DFT results

With RPBE + Boltzmann transport, we obtain for C40 TaSi2 (P6222) (remark: the same calculation in r2SCAN missed its lab check) an a-axis phonon-limited resistivity at 373 K of 55.8 μΩ·cm, a phonon-limited electrical resistivity along c at 373 K of 32.3 μΩ·cm and a direction-averaged phonon-limited resistivity at 373 K of 44.9 μΩ·cm.

With RPBE + Boltzmann transport, we obtain for α-MoSi2 (I4/mmm) (remark: the same calculation in r2SCAN missed its lab check) an a-axis phonon-limited resistivity at 373 K of 27.2 μΩ·cm, a phonon-limited electrical resistivity along c at 373 K of 17.9 μΩ·cm and a direction-averaged phonon-limited resistivity at 373 K of 23.2 μΩ·cm.

With r2SCAN + Boltzmann transport, we obtain for theta-TaN (P-6m2, hexagonal) (remark: this method missed its lab check) an a-axis phonon-limited resistivity at 373 K of 37.8 μΩ·cm, a phonon-limited electrical resistivity along c at 373 K of 64.4 μΩ·cm and a direction-averaged phonon-limited resistivity at 373 K of 43.8 μΩ·cm.

With RPBE + Boltzmann transport, we obtain for Mg2Rh (I4/mmm, tetragonal) (remark: the same calculation in r2SCAN missed its lab check) an a-axis phonon-limited resistivity at 373 K of 9.61 μΩ·cm, a phonon-limited electrical resistivity along c at 373 K of 6.94 μΩ·cm and a direction-averaged phonon-limited resistivity at 373 K of 8.52 μΩ·cm.

With r2SCAN + spin-orbit coupling + Boltzmann transport, we obtain for Ru2B3 (P6_3/mmc, hexagonal) (remark: the same calculation in r2SCAN missed its lab check) an a-axis phonon-limited resistivity at 373 K of 5.92 μΩ·cm, a phonon-limited electrical resistivity along c at 373 K of 12.0 μΩ·cm and a direction-averaged phonon-limited resistivity at 373 K of 7.12 μΩ·cm.

With r2SCAN + Boltzmann transport, we obtain for D022 HfGa3 (remark: this method missed its lab check) an a-axis phonon-limited resistivity at 373 K of 14.2 μΩ·cm, a phonon-limited electrical resistivity along c at 373 K of 15.8 μΩ·cm and a direction-averaged phonon-limited resistivity at 373 K of 14.7 μΩ·cm.

With PBEsol + Boltzmann transport, we obtain for LiPd (P-6m2, hexagonal) (remark: the same calculation in r2SCAN missed its lab check) an a-axis phonon-limited resistivity at 373 K of 3.42 μΩ·cm, a phonon-limited electrical resistivity along c at 373 K of 12.1 μΩ·cm and a direction-averaged phonon-limited resistivity at 373 K of 4.49 μΩ·cm.

Calculations on ScRuSi (Pnma, orthorhombic) with PBEsol + Boltzmann transport (remark: the same calculation in r2SCAN missed its lab check; the mean free path is too short for Boltzmann transport to be reliable) yield an a-axis phonon-limited resistivity at 373 K of 150 μΩ·cm, an electron-phonon resistivity at 373 K along [010] of 55.7 μΩ·cm, a phonon-limited electrical resistivity along c at 373 K of 87.5 μΩ·cm and a direction-averaged phonon-limited resistivity at 373 K of 83.3 μΩ·cm.